{"compound": "Sc2NO", "space_group": "C2/c", "system": "(001) surface, 6.7 Å film", "method": "MACE-MPA-0 (machine-learned potential)", "surface energy [J/m²]": 1.11}
{"compound": "HgGeSb2", "space_group": "I-42d", "system": "(110) surface, 4.5 Å film", "method": "r²SCAN", "surface energy [J/m²]": 0.34}
{"compound": "(100)-oriented AlB2P2As surface", "space_group": "I-4m2", "system": "3.4 Å thick film", "method": "PBEsol", "surface energy [J/m²]": 0.85}
{"compound": "(100)-oriented Ga2IrRuSr surface", "space_group": "I-4m2", "system": "8.5 Å thick film", "method": "r²SCAN", "surface energy [J/m²]": 1.53}
{"compound": "CdZnSSe", "space_group": "Pm", "system": "(010) surface, 18.1 Å film", "method": "r²SCAN", "surface energy [J/m²]": 0.34}
{"compound": "(010)-oriented Zn6MnMg surface", "space_group": "Amm2", "system": "4.1 Å thick film", "method": "BEEF-vdW", "remark": "doubtful: it includes the strain energy of another functional's geometry", "surface energy [J/m²]": 1.00}
{"compound": "(001)-oriented Al6CoRh2Ru3 surface", "space_group": "Immm", "system": "12.5 Å thick film", "method": "r²SCAN", "surface energy [J/m²]": 2.38}
{"compound": "SrBe2P2", "space_group": "I4/mmm", "system": "(100) surface, 9.1 Å film", "method": "HSE06", "surface energy [J/m²]": 1.10}